{"formula": "Ba2Ag4In3Ga", "sg": "P-4m2", "xc": "r2SCAN", "indium 5p occupation number per atom": 2.5, "band center ε_5p − EF of occupied In states [eV]": -2.03, "gallium 4s occupation number per atom": 1.5, "band center ε_4s − EF of occupied Ga states [eV]": -5.70, "gallium 4p occupation number per atom": 2.4, "band center ε_4p − EF of occupied Ga states [eV]": -2.11}
{"formula": "monoclinic La3Cd2As6", "sg": "C2/m", "xc": "r2SCAN", "mean imaginary dielectric constant ε₂ due to interband transitions at wavelengths of 800 to 2500 nm": 7.8}
{"formula": "tetragonal HfPdGa2", "sg": "P4/mmm", "xc": "r2SCAN", "R(450 nm) [%]": 47, "R(550 nm) [%]": 52, "R(633 nm) [%]": 54, "R(650 nm) [%]": 54}
{"formula": "monoclinic FeCl2", "sg": "C2/m", "expt.": "FeCl2 (CdCl2 type, R-3m): ordered moment 4.5 μB (for Fe, extrapolated to 0 K)", "xc": "r2SCAN+U+rVV10", "largest spin magnetic moment in an atom-centered sphere [μ_B]": 3.62}